Calculated properties

We ran transition-state theory on r²SCAN+rVV10 on a homoepitaxial Cu adatom at a close-packed step of Cu(100), Zn solute atoms sitting in every other site of the step edge (remark: this method missed its lab check on barriers; the added element's arrangement is assumed) and found that its rate constant k(25 °C) per path for terrace hops is 100 s⁻¹, its rate constant k(100 °C) per path for terrace hops is 13000 s⁻¹, its rate constant k(250 °C) per path for terrace hops is 3.5e+06 s⁻¹ and its rate constant k(400 °C) per path for terrace hops is 7.7e+07 s⁻¹. When a single Rh adatom at an A-type step on Rh(111) with Al in every other edge site is calculated with transition-state theory on r²SCAN+rVV10 with PBEsol's prefactor (remark: this method missed its lab check on barriers; the slab's magnetism may be an artefact; the added element's arrangement is assumed), the rate constant k(25 °C) per path for terrace hops is 9.5e+09 s⁻¹, the rate constant k(100 °C) per path for terrace hops is 2.8e+10 s⁻¹ and the rate constant k(250 °C) per path for terrace hops is 9.5e+10 s⁻¹. When a single Ir adatom at a B step (with a triangular microfacet), with Al in every second site of its edge, of Ir(111) is calculated with transition-state theory on PBEsol with r²SCAN+rVV10's prefactor (remark: the same calculation in r2SCAN+rVV10 missed its lab check on barriers; the adatom is metastable, as it's lower once it enters or rearranges the surface; the added element's arrangement is assumed), the rate constant k(25 °C) per path for terrace hops is 5.4e+06 s⁻¹, the rate constant k(100 °C) per path for terrace hops is 7.2e+07 s⁻¹, the rate constant k(250 °C) per path for terrace hops is 1.4e+09 s⁻¹ and the rate constant k(400 °C) per path for terrace hops is 7.2e+09 s⁻¹.